Calculations on Sc on Hf's site next to Si on Hf's site in HfO2 (Pca21) (charge -2, spin 1/2, about C1 symmetry, nucleus: Sc with 7 O at 2.13 to 2.35 Å, part of the defect, 3.25 Å from the atom with the most spin) with DD-PBE0 on HSE06 geometries (remark: transition-metal guests' couplings missed their lab check; the electron may be partly the host's own) yield a scandium-45 isotropic hyperfine constant of 6.29 MHz and an axial ⁴⁵Sc HFC parameter b (A_∥ = A_iso + 2b) of 1.27 MHz.